[HSE12s] KNa2AsO4 [I222], with the lattice vectors of KAg2AsO4: calculated band gap = 5.65 eV
[r2SCAN meta-GGA] ZrPt7 [Fm-3m], uniaxially strained by +3% along [111], zero transverse strain: calculated band gap = 0.00 eV
[PBEsol+DMFT] RuNi2AgCu4 [R-3m]: calculated band gap = 0.00 eV
[TM] PdPtOCl2 [C2/c]: calculated band gap = 0.87 eV
[OFR2] CaSbAsO6 [P-31m]: calculated band gap = 2.91 eV
[HSE06 hybrid DFT] Zr3Pd4In2 [P-3m1], at 6 GPa: calculated band gap = 0.00 eV
[rev-vdW-DF2] TeI4 [I41/amd], +2.25% uniaxial strain along [001]: calculated band gap = 1.36 eV
[r2SCAN meta-GGA] Ca6Cd2N [Fm-3m]: calculated band gap = 0.00 eV
[DFT-LDA] C6H5NO2 [P-1]: calculated band gap = 3.23 eV
[SOGGA] Ag2CuSn2 [C2/m]: calculated band gap = 0.00 eV
[GGA-PBEsol] Cu3BiSe4 [C2/m]: calculated band gap = 0.00 eV
[rev-vdW-DF2] ZnSnSSe [P6_3mc], -1% isotropic strain within the (0001) plane: calculated band gap = 0.71 eV
[HSE06 hybrid DFT] Ca3Sn2GeF18 [R32]: calculated band gap = 7.94 eV
[sX-LDA] silver phosphate (Ag3PO4) [P-43n], [001] axis strained uniaxially by -0.8%: calculated band gap = 1.85 eV
[GGA-PBEsol] BaTeF6 [C2/m]: calculated band gap = 4.37 eV
[HSE06 hybrid DFT] In2Ga2NSb3 [R-3m]: calculated band gap = 0.00 eV